Computed values

We ran DFT-r2SCAN on double perovskite Sr$_2$CeIrO$_6$ and found that its Ir-projected spin moment magnitude from a calculation with spin-orbit coupling is 0.12 Bohr magnetons and its net μ$_{spin}$ (SOC) is 0.22 μB per formula unit. We ran DFT-r2SCAN on La$_3$IrPt$_2$Ga$_3$ (#189) and found that its Ir quadrupolar coupling constant C$_Q$ (absolute value) is 411 MHz, its highest-frequency Ir NQR line is 206 MHz, its principal EFG component V$_{zz}$ at the Pt site is 32.0 ×10²¹ V/m² and its quadrupole asymmetry parameter for platinum is 0.00.